revM06 predicts that C₄H₂₀B₄Cl₂N₂O₆ (space group No. 2) (at 3 GPa) has a calculated electronic band gap of 7.22 eV. DFT-PBEsol gives AuFe₈ (space group No. 71) (spins ferromagnetic) a heat of formation of 0.09 eV atom⁻¹. DFT-PBEsol predicts that HgInLaTe₃ (space group No. 63) has a Debye characteristic temperature from elastic data of 110.4 K. DFT-HSE06 gives O₈SrTiV₂ (space group No. 164) (+3.6% biaxial strain in the (11-20) plane, other dimensions held) a mean NN distance of 1.802 Å, a minimum first-shell distance around V of 1.625 Å and a first-shell V bond distance (max.) of 1.749 Å.